First-principles data

## Mg7Zn8AlOF31 (#35)
r2SCAN+rVV10 results
incompressibility: 117 GPa

## CoGa2Al (#63), (011)-oriented surface
r²SCAN results
work function Φ: 4.28 eV